LuYO$_{4}$(010) slab [Cm, monoclinic], 3.6 Å slab by HSEsol+SOC -> ionization energy 5.71 eV
MgCd2ZnTe3S [Cm] by GGA-PBEsol -> electron effective mass 0.10 electron masses
TlCr5Se8 [C2/m] by DFT-LDA -> largest spin moment on one atom 3.335 μB
CdS [Cm, monoclinic] by GGA-PBEsol -> electron effective mass 0.11 electron masses; vs measured: CdS (wurtzite, zincblende): electron mass = 0.21 m_e (300 K)
Ti$_{6}$Nb$_{3}$FeCo$_{2}$ [Cmmm, orthorhombic] by GGA-PBEsol -> mean distance from Fe to its 8 nearest neighbours 2.550 Å
FrPbSb(010) slab [C2/m, monoclinic], 9.2 Å slab by PET-MAD-S 1.6 (machine-learned potential) -> surface energy 0.29 J/m²
ordered Ti$_{2}$Ge$_{0.5}$Si$_{0.5}$(101) slab [P4/mcc, tetragonal], 9.6 Å slab by HSE -> density of states within about 0.2 eV of the Fermi level 0.443 states/eV per atom
CaAg$_{2}$Sn(001) slab [Pmmn, orthorhombic], 10.6 Å slab by HISS -> work function 3.28 eV
InAl4As3Sb2 [Imm2], (010) surface, 4.2 Å film by HSE -> surface energy 0.53 J/m²
Fe$_{5}$Ge [P-3m1, trigonal] by r²SCAN -> lattice constant a 4.069 Å, lattice constant c 5.004 Å
VSnO$_{2}$ [R-3m, rhombohedral], Pb$_{\mathrm{Sn}}$, dopant: Pb, 14.3% by HSE -> density of states within about 0.4 eV of the Fermi level 0.097 states/eV per atom, spin polarisation near the Fermi level 0.18 %, net spin moment of the cell 13.82 μB, largest spin moment on one atom 1.698 μB
Hf$_{6}$CuTe$_{2}$, (10-10)-cut slab, roughly 13 angstroms thick, using the ordered phase's crystallographic axes, outermost hafnium atoms replaced by zirconium by GGA-PBEsol -> mean distance to the nearest neighbour 2.765 Å, height between the outermost atoms 11.23 Å, distance from a replaced site to the nearest atom of the rest of the film 2.860 Å
Ca4AsP7 [Cm] by HSE (remark: doubtful: it includes the strain energy of another functional's geometry) -> energy of mixing from CaAs2 and CaP2 in the P21/m structure 18.76 meV/atom
Y$_{2}$Ru$_{3}$CoSi$_{4}$ [P-4m2, tetragonal], Co$_{\mathrm{Ru}}^{×}$ (site 3 of 3), 30-atom supercell, referenced to the pure elements by PET-OMat-S (machine-learned potential) -> formation energy 0.08 eV
B20 PtAl by r²SCAN -> density of states within about 0.4 eV of the Fermi level 0.221 states/eV per atom, shear modulus (Hill average) 83.34 GPa, Young's modulus (Hill average) 220.0 GPa, elastic constant C11 321.5 GPa, elastic constant C12 145.1 GPa, elastic constant C44 80.27 GPa
CuSO$_{4}$ [P-42c, tetragonal] by PBEsol+DMFT -> largest lasting moment of a d shell in the paramagnet 0.956 μB, largest instantaneous moment of a d shell 0.983 μB
HfCrAl$_{6}$ [P4/mmm, tetragonal] by MS-PBEl -> density of states within about 0.4 eV of the Fermi level 0.341 states/eV per atom, spin polarisation near the Fermi level -23.79 %, largest spin moment on one atom 2.731 μB
WP2 [Cmc21], Sb substituting for W, 1 in 12 by r²SCAN -> density of states within about 0.4 eV of the Fermi level 0.235 states/eV per atom
orthorhombic BeSiN2 [Pna21], (010) surface, 5.7 Å film by r²SCAN -> ionization energy 6.81 eV
YScInN3 [Imm2], neutral In vacancy, 30-atom cell, from the pure elements by r²SCAN (remark: doubtful: it includes the strain energy of another functional's geometry) -> formation energy 5.28 eV
Pd7Sn4Pb4 [Pm] by N12 -> computed band gap 0.00 eV
Fe$_{11}$Ni$_{2}$Co$_{2}$Pt [P1, triclinic], near configuration by PET-OMat-S (machine-learned potential) -> interaction energy of the pair (negative for attraction) -0.072 eV
Sr$_{2}$AgCu$_{3}$Sb$_{4}$ [P-4m2, tetragonal], V$_{\mathrm{Sb}}^{×}$ (site 1 of 3), 30-atom supercell, referenced to the pure elements by SevenNet-l3i5 (machine-learned potential) -> formation energy 0.50 eV
2H-NbSe$_{2}$ [P6$_{3}$/mmc, hexagonal] by r²SCAN+D3(BJ) -> lattice constant a 3.461 Å, lattice constant c 12.93 Å; vs measured: a = 3.442, c = 12.54 Å (2Ha-NbS2 type, 293 K)